First-principles data

Calculations on Mn2Fe7Si3 in P-1, no. 2 with r²SCAN yield a bulk modulus of 123 GPa.
With r²SCAN, we obtain for Na4BiNb3O12 in R-3, no. 148 a bulk modulus of 80 GPa.
Calculations on TiTa3Re4 in R-3m, no. 166 with r²SCAN yield a bulk modulus of 283 GPa.
With r2SCAN+U, we obtain for CaCo3V4O12 in P1 a bulk modulus of 211 GPa.
With r²SCAN, we obtain for ordered W0.5Mo0.5GaB in Pmmn, no. 59 a bulk modulus of 236 GPa.
Calculations on Pd3Ti2Ta2O12 in C2/m, no. 12 with r2SCAN+U yield a bulk modulus of 236 GPa.
Calculations on Tl2GeO3 in P63/m, no. 176 with r²SCAN yield a bulk modulus of 12 GPa.
With r2SCAN+rVV10, we obtain for Cu3Ga in P63/mmc, no. 194 a bulk modulus of 156 GPa.
Calculations on Na2LiBiO4 in P42/mnm with r2SCAN+rVV10 yield a bulk modulus of 79 GPa.
Calculations on KU2Pt4 in Immm with r²SCAN yield a bulk modulus of 96 GPa.
With r2SCAN+U, we obtain for Cu2PoO4 in I41/a, no. 88 a bulk modulus of 179 GPa.
Calculations on SrMg2As2 in P-3m1, no. 164 with r2SCAN+rVV10 yield a bulk modulus of 54 GPa.
Calculations on Sc2CBr in P63/mmc, no. 194 with r²SCAN yield a bulk modulus of 88 GPa.
With r2SCAN+U, we obtain for Cu2Mn3(AsO4)3 in C2/c, no. 15 a bulk modulus of 113 GPa.
With r2SCAN+rVV10, we obtain for Pb3SnTe4 in P4/mmm, no. 123 a bulk modulus of 45 GPa.
Calculations on Zr11NbSn6 in P-31m, no. 162 with r²SCAN yield a bulk modulus of 116 GPa.
With r²SCAN, we obtain for K8Sr8BiV7O32 in P1, no. 1 a bulk modulus of 57 GPa.
Calculations on RuPt4 in R-3m, no. 166 with r²SCAN yield a bulk modulus of 282 GPa.
Calculations on Ba35GeO36 in P3m1, no. 156 with r²SCAN yield a bulk modulus of 68 GPa.
Calculations on Sr2ZnN2 in I4/mmm with r2SCAN+rVV10 yield a bulk modulus of 75 GPa.
Calculations on Sc8WN10 in C2/m, no. 12 with r²SCAN yield a bulk modulus of 205 GPa.
Calculations on GaGeO2(AsO4) in C2, no. 5 with r2SCAN+rVV10 yield a bulk modulus of 29 GPa.
With r2SCAN+rVV10, we obtain for MgSnSb2 in I-42d, no. 122 a bulk modulus of 42 GPa.
Calculations on Ba4Nb9HO16 in P4/nmm, no. 129 with r²SCAN yield a bulk modulus of 179 GPa.